Simulation summary

Crystal & Space group & Theory & Density [g/cm³] & Mean distance to the nearest neighbour [Å] & Lattice constant a [Å] & Lattice constant c [Å] & Mean distance from the Sc site to its 6 nearest neighbours [Å] \\
\hline
Sc3InO6 & R3 & DFT (PBE) & 4.670 & 2.087 & 5.418 & 14.51 & 2.148 \\